Calculated properties

Within HSE06 hybrid DFT, the (100) facet of calcium zirconium phosphide CaZrP [P4/nmm, tetragonal] (18.5 Å film) (remark: doubtful: it includes the strain energy of another functional's geometry) is found to have a surface energy γ of 1.24 J m-2.
Within DFT (PBEsol), the Y-Rh-Pd compound Y5RhPd4 [P4/mmm, tetragonal] is found to have a volume per atom of 20.5 Å^3/atom.
Neutral interstitial aluminum (Al(i)) in Sc-Ga-Al compound Sc2Ga5Al [Pbam, orthorhombic] (32-atom cell, from the pure elements) was studied in r2SCAN meta-GGA, where its E_form equals 2.20 eV.
Within r2SCAN meta-GGA, neutral interstitial aluminum (Al(i)) in Pt-Cu-Al compound Pt3Cu2Al10 [C2/m, monoclinic] (45-atom cell) is found to have a largest displacement magnitude among host-lattice atoms of 0.200 Å.